DFT results

At the PBEsol ΔSCF on r2SCAN geometries level, fluorine substituting for oxygen neighboring scandium substituting for zirconium (FO–ScZr) in monoclinic zirconium(IV) oxide [P2₁/c] (charge 0, on the O site with 3 Zr at 2.05 to 2.16 Å, atom: Sc with 6 O at 2.06 to 2.32 Å and 1 F at 2.18 Å, part of the defect) (remark: such values missed their lab check, which had only other elements) shows a core-level Sc 2p binding-energy shift (relative to Sc on Zr's site at charge -1) of 0.44 eV.
At the rev-vdW-DF2//r2SCAN+rVV10 level, the ligand transfer F* + SiCl(CH3)3 → Cl* + SiF(CH3)3, which hands Cl to a top Li atom (originally bonded to 5 F) on LiF(100) (1.18 nm² cell) (remark: r2SCAN+rVV10 missed its lab check on barriers; the product has a lower form) shows an overall barrier (largest rise from any state to a later one, desorption included) of 1.74 eV.
According to ωB97M-V/SMD//B3LYP-D4, the reaction of HBr with Ga(OH)₂(H₂O)–PH₂ (model compound for GaP) that cleaves the Ga–P linkage in aqueous solution (1 M pre-complexed etchant, +3 explicit H2O, new metal-ligand bond forms first) (remark: this method missed its lab check; the vibrations don't confirm a saddle; includes the metal's uptake of water; the metal may hold too few waters) has a Gibbs energy of the first transition state relative to the separated reactants (Ga-Br forms, 25 °C) of -18.6 kJ/mol.
At the r2SCAN+rVV10 level, a single Mn adatom at a B step (with a triangular microfacet) of Rh(111) (remark: this method missed its lab check on barriers; the slab's magnetism may be an artefact) shows a hopping barrier on the upper terrace of 0.119 eV, a hopping barrier along the step's foot of 0.339 eV, a barrier for descending the step by a hop, from its upper edge of 0.628 eV, a Ehrlich-Schwoebel barrier by a hop (descent saddle less terrace saddle) of 0.607 eV, a barrier for descending the step by exchange, from its upper edge of 0.541 eV and a Ehrlich-Schwoebel barrier by exchange (descent saddle less terrace saddle) of 0.520 eV.
At the rev-vdW-DF2//r2SCAN+rVV10 level, the etch step *RuF + *F → RuF2(g) (the Ru is an adatom, and takes F from the terrace) on RuAl(110) with 1.0 fluorine atoms per square nanometre on the terrace (1.00 nm² surface cell) (remark: not checked against measurements; its electronic state is in doubt; r2SCAN+rVV10's magnetism here may be an artefact) shows a reaction energy (to the adsorbed product in its lowest form found) of 0.01 eV.
At the r2SCAN-D4//ωB97X-D3(BJ) level, the gas-phase dissociative electron attachment e⁻ + Sb(NEtMe)2(OH) → Sb(NEtMe)(OH)⁻ + NEtMe (remark: not checked against measurements) shows a thermochemical threshold energy at 0 K of 1.16 eV.
According to RPBE, Co diffusion along the coincidence interface of Cu(111) with N-terminated WC-type TaN(0001) (matched at 4:3 surface cells, rotated by 30°, TaN strained by -0.6% and -0.6%) (remark: the same calculation in r2SCAN missed its lab check; an idealized interface) has a segregation energy from its most stable site in bulk Cu (negative if bound) of -0.40 eV.
At the r2SCAN ΔSCF on r2SCAN+rVV10 geometries level, a Ga atom (in a molecule with no bond to the surface; bonded to 2 C) of intact adsorbed GaMe3 on bare β-Si₃N₄ (10-10) surface (adsorbate coverage of 0.76 per nm²) (remark: not checked against measurements; partly dissociated, with a bond stretched by over 18%; at best metastable, as a reacted form is lower) shows an initial-state part of the Ga 2p3/2 shift (relative to Ga bonded to 3 C in gaseous GaMe3) of 4.14 eV.
At the ωB97M-V//ωB97X-D3(BJ) level, the entrance-channel complex of the gas-phase TaCl₅ + PH₃ → Ta(PH₂)Cl₄ + HCl protolysis (spin singlet) (remark: not checked against measurements) shows an enthalpy at 298 K relative to the separated reactants of -59.4 kJ/mol.
At the PBEsol on HSE06 geometries level, lanthanum substituting for hafnium neighboring tungsten substituting for hafnium (LaHf–WHf) in monoclinic hafnium(IV) oxide [P2₁/c] (charge -2, spin 3/2, about C1 symmetry, nucleus: Hf with 7 O at 2.03 to 2.27 Å, 3.35 Å from the atom with the most spin) shows a net spin on the atom (in its Voronoi cell) of 0.021 electrons.
According to optB88-vdW//rev-vdW-DF2, the dissociation of adsorbed NH₃ to adsorbed NH₂ and H on Ir(211) with 1.6 preadsorbed acetylacetonate ligands per nm² (1.82 nm² cell, acac: acetylacetonate) (remark: the same calculation in rev-vdW-DF2 missed its lab check on clean surfaces' barriers; the layer rearranges into a lower form than its reference; the layer has a lower arrangement that the search missed; counts from the reactant's rearranged layer; the search may have missed a lower arrangement of the layer) has an activation barrier from the adsorbed reactant of 1.20 eV.
At the r2SCAN on HSE06 geometries level, In on Ga's site next to a vacancy of Ga in wurtzite GaN [P63mc] (charge -1, spin 1, about Cs symmetry, nucleus: Ga with 4 N at 1.92 to 1.96 Å, 1.92 Å from the atom with the most spin, mean of 2 alike) shows a quadrupole coupling eQVzz/h of ⁶⁹Ga of 12.8 MHz and a net spin on the atom (in its Voronoi cell) of -0.007 electrons.
At the HSE06 ΔSCF on r2SCAN+rVV10 geometries level, a Ga atom (in C4H10Ga; bonded to 2 C, and to 2 O of the surface) of the adsorbed product of the step O-H* + GaEt3 → O-GaEt2* + C2H6 on (010)-oriented β-Ga₂O₃ with a hydroxylated surface (terminal OH: 5.8 × 10¹⁴ cm⁻², bridging OH: 5.8 × 10¹⁴ cm⁻²) (adsorbate coverage of 0.73 per nm²) (remark: its lab check passed, but had no case like this; the product may have lower forms) shows a core-level Ga 2p3/2 binding-energy shift (relative to the substrate's own line) of -0.57 eV.
According to HSE06+D3(BJ)//r2SCAN+rVV10, a 4-atom Ru cluster on fluorinated α-Al2O3(0001), with 15.3 bridging F per nm² (lowest form found, unreacted with the surface) (remark: the same calculation in r2SCAN+rVV10 missed its lab check; its magnetic state differs between methods) has a binding energy per atom against isolated adatoms (positive if bound) of 1.86 eV, a binding energy per atom against free atoms (positive if bound) of 2.16 eV and an energy to split into adsorbed clusters of 2 and 2 atoms of 3.78 eV.
According to HSE06, substitutional indium neighboring hydrogen in an interstitial position (In_Ge–Hᵢ) in diamond-cubic germanium [Fd-3m] (most stable configuration of each charge state) (remark: it may have changed its form) has a change in formation energy at +2% biaxial strain in the (001) plane in the most favourable orientation (charge 0) of -260 meV and a change in formation energy at +1% strain under uniaxial stress along [110] in the most favourable orientation (charge 0) of -72 meV.
At the r2SCAN ΔSCF on HSE06 geometries level, a Si atom (bonded to 2 Si at 2.33 Å and 2 Ge at 2.38 to 2.39 Å; 2.7 Å from the defect's centre; 7.8 Å into the Si0.5Ge0.5 from the interface) at interstitial H (charge -1; 7.5 Å into the Si0.5Ge0.5 from the interface) in a stack of fully strained Si₀.₅Ge₀.₅ on Si(001) (remark: atoms' shifts narrowly missed their lab check; one small model of the interface; the frozen core made Si's shifts 12% too large in test molecules) shows a core-level Si 2p binding-energy shift (relative to the mean line inside the Si0.5Ge0.5 without the defect) of -0.41 eV.
At the r2SCAN level, an O atom (of a hydroxyl; neighbours Ga at 1.98 Å (which has 5 O), Zn at 1.98 Å (4 O), Zn at 2.00 Å (4 O); H at 1.019 Å; 1.02 Å from the defect) at interstitial H (charge +1; as a hydroxyl; nearest metals Zn at 2.3 Å, Ga at 2.3 Å, Zn at 2.4 Å, Ga at 2.6 Å and Ga at 2.6 Å) in Ga-Zn-O in the amorphous phase (Ga:Zn at. ratio 1:1) (remark: such values missed their lab check; a learned potential made the glass) shows a quadrupole coupling C_Q of ¹⁷O of -2.72 MHz and a field-gradient asymmetry η of 0.21.
At the LAK on r2SCAN geometries level, an O atom (bonded to 1 In and 2 Ga; 3.64 Å from the defect) at interstitial H (charge -1; as H on metal; nearest metals Ga at 1.8 Å, In at 1.9 Å, Zn at 3.0 Å, In at 3.4 Å and In at 3.4 Å) in amorphous In-Ga-Zn oxide (In:Ga:Zn = 3:1:1) (remark: such values missed their lab check; a learned potential made the glass; usually not the lowest form at this charge) shows a quadrupole coupling C_Q of ¹⁷O of 4.44 MHz.
According to r2SCAN, nitrogen substituting for oxygen neighboring a vacant oxygen site (NO–VO) in cubic yttrium sesquioxide [Ia-3] (defect charge 0, C1 point symmetry) has a mean distance from N to 4 Y neighbours (for the defect's N) of 2.250 Å and a net spin moment of 1 μB.
At the HSE06 level, fluorine substituting for oxygen neighboring a vacant germanium site (FO–VGe) in alpha-quartz germanium(IV) oxide (charge 0, spin 1/2, about C1 symmetry, nucleus: Ge with 4 O at 1.74 to 1.77 Å, 1.77 Å from the atom with the most spin) (remark: the isotropic part lacks core polarization) shows a principal ⁷³Ge hyperfine value (smallest in size) of 24.6 MHz, a principal ⁷³Ge hyperfine value (middle in size) of 25.9 MHz and a principal ⁷³Ge hyperfine value (largest in size) of 27.0 MHz.
According to r2SCAN + T-matrix and Boltzmann transport, Cr on Mg's site in MgO [Fm-3m] (neutral, 4 unpaired electrons) (remark: this method missed its lab check; leaves out scattering by the defect's spin or reorientation; may not be converged in the phonon mesh) has a lattice thermal conductivity at 300 K (1e17 defects/cm³) of 53.7 W/(m K), a lattice thermal conductivity at 300 K (1e18 defects/cm³) of 53.4 W/(m K), a lattice thermal conductivity at 300 K (1e19 defects/cm³) of 51.1 W/(m K), a lattice thermal conductivity at 300 K (1e20 defects/cm³) of 40.9 W/(m K) and a lattice thermal conductivity at 300 K (1e21 defects/cm³) of 21.1 W/(m K).
At the r2SCAN+rVV10 with PBEsol's Born charges and ε∞ level, Zn-doped rutile TiO₂ with 1 Zn replacing Ti and 2 interstitial H per 16 formula units (lowest-energy configuration located, stress-free, space-group symmetry P-1, ideal rutile axes with a ≤ b, clamped single domain at 0 K) (remark: this method missed its lab check; the rutile cell can't hold a distortion that may lower it; functionals disagree on whether it's polar; undoped rutile TiO2 comes out much too soft) shows a permittivity between fields of ±1 MV/cm (along c) of 207, a polarization induced by 1 MV/cm (along c) of 18.26 μC/cm² and an energy density stored at 1 MV/cm (along c) of 7.81 J/cm³.
According to optB86b-vdW, a bilayer of WSiGeN4 (N-Ge-N-W-N-Si-N from the bottom) on MoSi2N4 sliding from AbBcBbA BcCaCcB to AbBcBbA CaAbAaC stacking (site order bottom to top, uppercase = anion, coherently strained layers) (remark: not checked against measurements; this method probably binds layers somewhat too strongly) has an interlayer binding energy (in AbBcBbA BcCaCcB stacking) of 26.68 meV/Å², a sliding barrier (out of AbBcBbA BcCaCcB stacking) of 14.73 meV per unit cell, a sliding barrier per area (out of AbBcBbA BcCaCcB stacking) of 1.982 meV/Å² and a sliding barrier (out of AbBcBbA CaAbAaC stacking) of 9.97 meV per unit cell.
At the HISS level, a regular Si atom (as a self-trapping site) near the interface of SiO2 on Si(001) (model 4) (1.9 Å into the amorphous SiO2 from interface 1, at a site bonded to 4 O, Fermi level at the VBM of Si) (remark: one site in one model; not checked against measurements) shows a formation energy from the neutral site as built (charge 0) of 0.00 eV.